Simulation summary

Within PBEsol on r²SCAN geometries, Cd solute in Al (Fm-3m, #225) (remark: the same calculation in r2SCAN missed its lab check on differences between solutes) is found to have an equilibrium activation enthalpy of vacancy-assisted diffusion, with its most stable site as the zero of energy of 1.22 eV.